a wurtzite MgTe(11-20) slab (space group P63mc) (6.9 Å film) was studied in PBE, where its ionization energy equals 5.77 eV. Within PBEsol+D3, an ordered Ge0.5Si0.5O2(001) slab (space group P21/c) (7.1 Å film) is found to have an ionization energy of 7.01 eV. Within PBE, a HfSiC2(11-20) slab (space group R3m) (8.3 Å film) is found to have an ionization energy of 3.76 eV. a w-BN(10-10) slab (11.1 Å film) was studied in HSE06@PBE, where its ionization energy equals 7.28 eV. a ScGaO3(11-20) slab (space group R3c) (7.7 Å film) was studied in r2SCAN, where its ionization energy equals 7.01 eV. a Ge5Si(100) slab (space group Imm2) (6.0 Å film, hydrogen-capped) was studied in PBEsol, where its ionization energy equals 4.60 eV. an ordered Mg0.5Zn0.5O(11-20) slab (space group P3m1) (4.9 Å film) was studied in HSE06@PBE, where its ionization energy equals 7.15 eV. a CuPt-ordered InAs0.5Sb0.5(11-20) slab (space group R3m) (4.5 Å film) was studied in PBEsol+D3, where its ionization energy equals 4.86 eV. Within PBEsol, a Cd2Hg2SeTe3(11-20) slab (space group P3m1) (9.1 Å film) is found to have an ionization energy of 5.30 eV. Within PBE+D3(BJ), a freestanding sheet of SnSeS (remark: doubtful) is found to have an ionization energy of 6.21 eV. Within PBE, the (010) surface of PtPdSe4 (space group P21/c) (8.9 Å film) is found to have an ionization energy of 4.73 eV. an ilmenite-type KSbO3(11-20) slab (5.4 Å film) was studied in PBE, where its ionization energy equals 5.91 eV.